{"compound": "diamond cubic Si", "space_group": "Fd-3m", "system": "Bi on Si's site next to a vacancy of Si, charge +1, spin 1, about Cs symmetry, nucleus: Si with 4 Si at 2.36 Å, 5.92 Å from the atom with the most spin, mean of 2 alike", "method": "PBEsol on HSE06 geometries", "remark": "the ground state is unsure; not a gapped ground state in this method; the isotropic part lacks core polarization", "isotropic ²⁹Si hyperfine parameter A_iso [MHz]": -4.05, "anisotropic ²⁹Si hyperfine constant b (A∥ = a + 2b) [MHz]": -1.12}
{"compound": "fluorinated hexagonal La2O3(0001) model with F, restructured, after 5.0 O per nm² were each replaced by 2 F", "system": "reaction O(surface) + 2 HF(g) → 2 F(surface) + H2O(g), 1.20 nm² cell", "method": "rev-vdW-DF2//r2SCAN+rVV10", "remark": "not checked against measurements", "mean energy change of the reaction on going from zero to this coverage [eV]": -2.20, "avg. reaction energy, initial coverage 3.3 nm⁻², final coverage as stated [eV]": -2.34}
{"compound": "interstitial H close to the interface of Al2O3 on the As-terminated (001) surface of GaAs", "system": "7.3 Å into the GaAs from interface 2, the lower As-terminated (001) face of GaAs against Al2O3, bonded to 1 As + 1 Ga at charge +1, bonded to 1 Ga at charge -1", "method": "HSE06", "remark": "one site in one model; a metastable level; this method missed its lab check", "optical (vertical) defect level for charge 0 → +1, referenced to the valence band edge of GaAs [eV]": 0.77, "relaxation energy after the vertical transition from charge 0 to +1 [eV]": 0.33, "configuration coordinate displacement ΔQ for the +1/0 transition [amu^½ Å]": 2.8}
{"compound": "AlN", "system": "Fe substitutional on Al (FeAl), charge 0, spin 5/2, about C3v symmetry, nucleus: Al with 4 N at 1.88 to 1.90 Å, 3.12 Å from the atom with the most spin, mean of 9 alike", "method": "PBEsol on HSE06 geometries", "remark": "the isotropic part lacks core polarization", "²⁷Al Fermi contact coupling A_iso [MHz]": 3.96, "b(²⁷Al) = (A_∥ − A_iso)/2 [MHz]": 0.75}
{"compound": "Zr atom inserted into amorphous W50Si20N30", "system": "relaxed from the largest voids, mean over sites", "method": "r2SCAN", "remark": "a learned potential made the glass", "net Bader charge on Zr at the saddle point of the lowest-barrier jump [e]": 1.78, "volume assigned to zirconium by Bader partitioning at the transition state of the lowest-activation-energy hop [Å^3]": 12.9, "magnetic moment of Zr at the saddle point of the lowest-barrier hop [μ_B]": 0, "nearest-neighbor distance of Zr at the saddle point of the lowest-barrier hop [Å]": 2.11}
{"compound": "gaseous SnMe3(SiMe3)", "system": "name: trimethyl(trimethylsilyl)tin", "method": "binary-encounter-Bethe (BEB) theory on G0W0 levels//ωB97X-D3(BJ)", "remark": "not checked against measurements", "energy of the electron-impact ionisation cross-section maximum [eV]": 66}
{"compound": "hydroxylated α-Al2O3(0001), with 15.3 bridging OH per nm²", "system": "N atom (bonded to 3 C and Al) of intact adsorbed AlH3(NMe3), coverage 0.73 per nm²", "method": "r2SCAN ΔSCF on r2SCAN+rVV10 geometries", "remark": "not checked against measurements", "core-level N 1s binding-energy shift (relative to N bonded to 3 C and Al in gaseous AlH3(NMe3)) [eV]": -1.65, "initial-state part of the N 1s shift (relative to N bonded to 3 C and Al in gaseous AlH3(NMe3)) [eV]": -0.93, "final-state (screening) part of the N 1s shift (relative to N bonded to 3 C and Al in gaseous AlH3(NMe3)) [eV]": -0.72}
{"compound": "amorphous In-Ga-Zn oxide (In:Ga:Zn = 1:2:1)", "system": "Zn atom (bonded to 4 O at 1.91 to 2.10 Å), defect-free, quenched sample 6", "method": "LAK on r2SCAN geometries", "remark": "such values missed their lab check; a learned potential made the glass", "electric quadrupole interaction constant C_Q(⁶⁷Zn) [MHz]": 24.0}
{"compound": "a-In–Ga–Zn–O with cation ratio In:Ga:Zn = 4:1:1", "system": "In atom (with a share of the trapped electrons; neighbours O at 2.08, 2.15 and 2.16 Å; nearest metal Zn at 2.74 Å; 1.78 Å from the defect) at an O vacancy with one H 4.2 Å away (charge -1; as H on metal; the missing O was bonded to 1 In and 2 Ga; the metals nearest to the vacant site are Zn at 1.7 Å, In at 1.8 Å, In at 2.3 Å, In at 2.4 Å and Ga at 3.5 Å)", "method": "HSE06 on r2SCAN geometries", "remark": "such values missed their lab check, which had only other elements; a learned potential made the glass; metals trap two of the electrons, and in HSE06 such forms are almost never as stable as charge +1", "QCC C_Q for In-115 [MHz]": -323, "asymmetry η_Q of the quadrupole coupling tensor": 0.54}
{"compound": "cubic diamond (C)", "system": "Na interstitial (Na_i), charge -1, no free-carrier scattering, 1e20 defects/cm³", "method": "PBEsol (partly with r2SCAN force constants) + T-matrix and Boltzmann transport", "remark": "the same calculation in r2SCAN missed its lab check on dopants that give free carriers; from a small supercell, whose images affect the defect strongly", "reduction in lattice thermal conductivity at 300 K [%]": 79, "thermal resistivity increment ΔW (300 K) [m K/kW]": 1.6}
{"compound": "F-for-O substitution in amorphous Ga-Zn oxide with 1 Ga to every 1 Zn", "system": "at an O site originally bonded to Ga at 1.83 Å, Ga at 1.84 Å, Zn at 1.98 Å", "method": "HISS", "remark": "a learned potential made the glass; not checked against measurements; one site in one model; one of its charges may have a lower form; includes a lasting rearrangement of the glass", "transition level ε(1+/1-) measured down from the CBM [eV]": 0.16}
{"compound": "a-In–Ga–Zn–O with cation ratio In:Ga:Zn = 1:1:2", "system": "Zn atom (bonded to 3 O and 1 H; to 4 O without the defect; 1.87 Å from the defect) at an O vacancy holding two H (charge 0; as two H on metals; the missing O was bonded to 1 Ga and 2 Zn; nearest metals Ga at 1.9 Å, Zn at 1.9 Å, Zn at 2.1 Å, Zn at 3.1 Å and Ga at 3.3 Å)", "method": "HSE06 on r2SCAN geometries", "remark": "such values missed their lab check; a learned potential made the glass", "electric quadrupole interaction constant C_Q(⁶⁷Zn) [MHz]": 29.7}
{"compound": "the reaction 5 Mo(CO)6(g) + 3 SiCl4(g) + 6 H2(g) → Mo5Si3(s) + 30 CO(g) + 12 HCl(g)", "method": "ωB97M(2) with measured sublimation enthalpies and rev-vdW-DF2's formation energy of the solid", "remark": "the same calculation in ωB97M-V missed its lab check", "ΔH_rxn(298 K) [eV]": 21.00}
{"compound": "NO on fluorinated anatase TiO2(101), 5.2 terminal + 5.2 bridging F per nm²", "system": "coverage 0.86 per nm², intact", "method": "r2SCAN+rVV10", "remark": "the gap nearly closes, so it's sensitive to the cell and method", "net Bader charge of the adsorbate [e]": 0.29, "vacuum level shift upon adsorption [eV]": -0.77, "absolute net spin population of the adsorbate from Hirshfeld analysis [μ_B]": 0.69}
{"compound": "TiN(111), with a full layer of NH in the places of the next N", "system": "reaction N-H* + Sn(NMe2)4 → N-Sn(NMe2)3* + HNMe2 (first ligand exchange), 0.93 nm² cell", "method": "r2SCAN+rVV10", "d(Sn-N) of the new bond, product [Å]": 2.02}
{"compound": "gas-phase ligand-exchange reaction MoOF4 + Zn(C2H5)2 → MoO(C2H5)F3 + Zn(C2H5)F", "method": "CCSD(T)//ωB97X-D3(BJ)", "remark": "not checked against measurements", "enthalpy change of the reaction at 298 K [kJ mol⁻¹]": -13.1}